BEEF-vdW run on HfPd3Te7Se (space group P3m1), point defect Pb_Pd (site 3 of 3), 1 out of 9 (remark: doubtful: it includes the strain energy of another functional's geometry) finished: energy of substitution = 0.75 eV
PBEsol+DMFT run on FeCo2Ga4 (space group I4/mmm), point defect V_Co[0], supercell size: 28 atoms finished: maximum PM-phase persistent d-shell moment = 0.390 μ_B, max. d-shell μ_inst = 1.794 μ_B
HSE06 run on Ti4Ru5Ga (space group P4/mmm), point defect Si_Ga, 1 out of 4 finished: energy of substitution = -0.67 eV
PBEsol run on Sn3As2S6 (space group P-3) finished: wavenumber of the lowest-lying optical phonon at the Brillouin zone centre (negative if imaginary) = 39.26 cm^-1
SevenNet-0 (machine-learned potential) run on HfNbPtS6 (space group P3m1), point defect Pt_i[0], 36 atoms per supercell, pure elements as reference (remark: doubtful: it includes the strain energy of another functional's geometry) finished: E_f = 0.38 eV
SOGGA run on LuNi (space group Pnma), (010) face, 4.0 Å slab finished: work function φ = 3.36 eV
LDA run on IrAl3 (space group P63/mmc), Li substituting for Ir, 25% Li finished: density of electronic states g(E) within roughly 0.4 eV on either side of the Fermi level = 0.300 states/eV per atom
r²SCAN run on AgCrTiS4 (space group P2), vanadium-for-Ti substitution (site 2 of 2), 1 out of 4 finished: net spin magnetisation per cell = 13 μ_B, maximum local spin moment = 2.827 μ_B
HSE06 run on Bi2Al4O9 (space group Pbam), point defect S_O (site 2 of 4), 1 out of 18 finished: computed max. energy gap near EF = 3.566 eV, computed energy separation between the highest filled and lowest empty states = 3.566 eV
HSE06 run on CuHg2GaTe4 (space group I-4), point defect Cu_i[0], supercell size: 32 atoms finished: computed max. energy gap near EF = 0.459 eV, computed energy separation between the highest filled and lowest empty states = 0.000 eV
MACE-MPA-0 (machine-learned potential) run on Sr4Pt2Cu6PbAs7 (space group C2), close pair (remark: doubtful: the cells may differ in a second way, such as a distortion that only some of them made, so their differences needn't come from the stated change) finished: pair binding energy (negative = bound) = -0.207 eV
HSE03 run on AgZnGa (space group P3m1) finished: density of electronic states g(E) within roughly 0.4 eV on either side of the Fermi level = 0.309 states/eV per atom
HSE06 run on MgIn2As2 (space group P63/mmc), (10-10) surface, 10.5 Å film finished: work function φ = 4.98 eV
r²SCAN run on YbB6 (space group Pm-3m) finished: lattice parameter a = 4.110 Å, crystal density = 5.692 g/cm³, mean NN distance = 1.849 Å, smallest interatomic separation = 1.653 Å [measured: a = 4.147 Å (cubic, CsCl type), density = 5.53 g/cm³ (300 K, X-ray)]
r²SCAN+rVV10 run on Ta3WMo2 (space group P4/mmm), (110) surface, 4.5 Å film finished: work function φ = 4.70 eV
r²SCAN run on Y5PtZn4 (space group P4/mmm), (101) face, 6.9 Å slab finished: computed band gap Eg = 0.00 eV
PBEsol run on Eu2Zn4SiGe3 (space group Amm2) finished: mean Ge–neighbor distance (5 nearest neighbors) = 2.523 Å
PET-OMAD-S (machine-learned potential) run on HfZr3N2 (space group P-3m1), neutral N vacancy (next to 6 Zr), 36-atom cell, from the pure elements finished: E_f = 4.41 eV
r²SCAN run on mercury (Hg) (space group P6_3/mmc), (0001) face, 13.3 Å slab (remark: doubtful) finished: work function φ = 4.58 eV [measured: Hg (solid, R-3m): work function = 4.43 eV (polycrystal, 173 K)]
N12-SX run on Rb4SeTe (space group R-3m), (11-20) face, 5.8 Å slab finished: electron affinity (EA) = 1.23 eV
r²SCAN+rVV10 run on CaMg5Cu2 (space group Immm), (010) face, 12.3 Å slab finished: computed band gap Eg = 0.00 eV
HSE06 run on Rh6Zn5B (space group Immm), (001) face, 12.2 Å slab finished: density of electronic states g(E) within roughly 0.2 eV on either side of the Fermi level = 0.348 states/eV per atom
PBEsol run on MgCdSSe (space group Pmc2_1), point defect Sb_Se, 1 out of 8 finished: net spin magnetisation per cell = 1 μ_B, maximum local spin moment = 0.330 μ_B
rVV10 run on rhenium dioxide trifluoride (ReO2F3) (space group P2_1/c), point defect Mo_Re, 1 out of 8 finished: energy of substitution = 0.55 eV